Calculated properties

Formula	Space group	Case	Method	Remark	Result
Pd6NiAl2 intermetallic	No. 69	(010) surface plane, 10.3 Å film	DFT-r2SCAN	-	average DOS within approximately ±0.2 eV of the Fermi level 0.660 states/eV per atom
PtNi2Al3	Pmmm	Si substituting for Al (next to 6 Al, 6 Ni and 2 Pt), 1 in 12	DFT-PBEsol	-	substitution energy 0.48 eV
InRhF6	C2/m	neutral F vacancy (site 1 of 2), 32-atom cell	r2SCAN+D3(BJ)	-	net spin magnetic moment per cell 1 Bohr magnetons; highest spin moment of any atom 0.653 Bohr magnetons
Al3As2Sb	No. 31	-	DFT (LDA)	-	volume 24.2 Å3/atom
A15 Nb3Rh	-	-	r2SCAN+SOC	-	average DOS within approximately ±0.4 eV of the Fermi level 0.813 states/eV per atom
RbZnP (rubidium zinc phosphide)	No. 187	Te_{P}, 1 in 12	DFT-r2SCAN	doubtful	substitution energy 0.21 eV
ScS (scandium monosulfide)	No. 194	(10-10) surface plane, 9.2 Å film	DFT-r2SCAN	-	work function Φ 3.59 eV
ordered ZrNi2In0.5Ga0.5	No. 164	(10-10) surface plane, 10.8 Å film	DFT-r2SCAN	-	mean nearest-neighbour distance 2.464 Å; distance between the top and bottom atomic planes of the slab 9.517 Å; minimum atomic pair distance r_min 2.309 Å
TiRhCoSn	F-43m	In substituting for Sn, 1 in 8	DFT-PBEsol	not the ground state	substitution energy 0.20 eV
AlNbO4 (aluminum niobate)	No. 216	F_{O}, 1 in 16	MS-PBEl	-	net spin magnetic moment per cell 1 Bohr magnetons
Cs2RuCl6 (cesium hexachlororuthenate(IV))	No. 225	(110) surface plane, 14.3 Å film	AM05	-	calculated bandgap energy 0.00 eV
β-mercury tetraborate	-	-	DD-RSH-CAM	doubtful	calculated maximum gap around the Fermi energy 5.114 eV
BaBiS2F	No. 129	(101) surface plane, 11.8 Å film	r2SCAN+SOC	-	ionization energy 4.25 eV
WTiSi3C5	No. 156	B_{C} (next to 1 Si and 3 Ti), 1 in 20	DFT-PBEsol	doubtful: the cells may differ in a second way, such as a distortion that only some of them made, so their differences needn't come from the stated change	average DOS within approximately ±0.4 eV of the Fermi level 0.259 states/eV per atom
BaIr2B2 (barium iridium boride)	No. 139	C_{B}, 1 in 10	DFT-r2SCAN	-	average DOS within approximately ±0.4 eV of the Fermi level 0.276 states/eV per atom
Mg2NiAl3 intermetallic	No. 194	neutral Vac_{Al}, 36-atom cell	r2SCAN+rVV10	-	average DOS within approximately ±0.4 eV of the Fermi level 0.310 states/eV per atom
CsCo2S2 (cesium cobalt sulfide)	No. 139	(101) surface plane, 7.1 Å film	DFT-PBEsol	-	total magnetic moment per atom 0.00 μB/atom
MnFeAs	F-43m	(110) surface, 7.7 Å film	PBEsol+DMFT	-	largest persistent d-electron local moment in the paramagnet 3.295 Bohr magnetons; max. d-shell μ_inst 3.509 Bohr magnetons
Pd4Ag3Cu intermetallic	No. 12	Au_{Ag} (next to 4 Ag and 8 Pd), 1 in 12	DFT-HSE06	-	average DOS within approximately ±0.4 eV of the Fermi level 0.316 states/eV per atom
Fe2Pt2Cu3Ni3 intermetallic	No. 6	-	DFT-PBEsol	-	mass density 11.95 g/cc; mean nearest-neighbour distance 2.481 Å; a 4.506 Å; cell parameter along the b axis 2.611 Å; c 10.37 Å; conventional unit cell angle β 98.38 °
K3ZrNb2O9	P-3m1	neutral N interstitial, 30-atom cell	DFT-HSE06	doubtful: the average over energy may be far from the value at the Fermi level itself, and can even change the other way	average DOS within approximately ±0.4 eV of the Fermi level 0.088 states/eV per atom
CsCuBr3 (cesium copper tribromide)	No. 139	neutral Vac_{Br} (site 1 of 2), 30-atom cell, from the pure elements	DFT-PBEsol	doubtful	defect formation energy 1.29 eV
Nb5Al3 intermetallic	No. 140	(101) surface plane, 11.3 Å film	DFT-HSE06	-	average DOS within approximately ±0.2 eV of the Fermi level 0.609 states/eV per atom
Pt2AgGa2	P4/mbm	(100) surface, 11.1 Å film	DFT-r2SCAN	-	mean nearest-neighbour distance 2.594 Å; distance between the top and bottom atomic planes of the slab 9.747 Å; minimum atomic pair distance r_min 2.513 Å